First-principles data

| Compound | Space group | Method | Result |
|---|---|---|---|
| intermetallic Fe3RhPd2 | Cmmm | r²SCAN | ε_2 at 3 eV excluding the intraband (Drude) term 16; ε_2 at 5 eV excluding the intraband (Drude) term 6.4 |
| intermetallic VMnPd2 | P4/mmm | r²SCAN | ε_2 at 3 eV excluding the intraband (Drude) term 16; ε_2 at 5 eV excluding the intraband (Drude) term 7.2 |
| CuTiSiP | P4/nmm | r²SCAN | ε_2 at 0.5 eV excluding the intraband (Drude) term 39; ε_2 at 0.75 eV excluding the intraband (Drude) term 34; ε_2 at 1 eV excluding the intraband (Drude) term 30; ε_2 at 1.25 eV excluding the intraband (Drude) term 29; ε_2 at 1.5 eV excluding the intraband (Drude) term 28; ε_2 at 2 eV excluding the intraband (Drude) term 20 |
| intermetallic Zr2PdGa3 | Cm | r²SCAN | ε_2 at 0.5 eV excluding the intraband (Drude) term 64; ε_2 at 0.75 eV excluding the intraband (Drude) term 42; ε_2 at 1 eV excluding the intraband (Drude) term 31; ε_2 at 1.25 eV excluding the intraband (Drude) term 23; ε_2 at 1.5 eV excluding the intraband (Drude) term 20; ε_2 at 2 eV excluding the intraband (Drude) term 18 |